According to r2SCAN, La₃Pd₄ [R3̄, No. 148] has a formation energy per atom of -0.86 eV/atom.
According to r2SCAN+rVV10, K₃La₂PaSe₆ [C2/m, No. 12] has a formation energy per atom of -1.90 eV/atom.